Simulation summary

amorphous indium gallium zinc oxide with an atomic ratio of In:Ga:Zn = 1:4:1, O atom (bonded to 3 Ga; 2.43 Å from the defect) at an O vacancy holding one H (charge -1; as H on metal; the missing O was bonded to 3 Ga; nearest metals Ga at 1.6 Å, Ga at 1.7 Å, Ga at 2.1 Å, Ga at 3.4 Å and Ga at 3.5 Å); r²SCAN (remark: not checked against measurements; a learned potential made the glass; metals trap two of the electrons, and in HSE06 such forms are almost never as stable as charge +1; without the cell's charged background, about 0.2 eV higher per unit of positive charge; with the core hole its sign may differ); initial-state O 1s binding-energy shift (relative to its element's mean in the defect-free film) 0.41 eV; initial-state O 1s binding-energy shift (relative to the same atom without the defect) 0.03 eV